Simulation summary

| Compound | Symmetry | Theory | Flatness of the equilibrium crystal shape | Elongation ratio of the Wulff shape | Formation energy ΔE_f for a 5 nm crystallite [eV atom⁻¹] |
|---|---|---|---|---|---|
| Co3Al2O8 | R-3m | DFT (r2SCAN) | 1.44 | 1 | -1.803 |